DFT results

| compound | symmetry | case | theory | remark | result |
|---|---|---|---|---|---|
| TiSiC$_{2}$(11$\bar{2}$0) slab | R3m | 9.5 Å thin film | DFT (LDA) | doubtful: it includes the strain energy of another functional's geometry | surface energy 2.3 J/m² |
| GaAlN$_{2}$ | P3m1 | - | r2SCAN+D3(BJ) | - | calculated band gap 3.3 eV |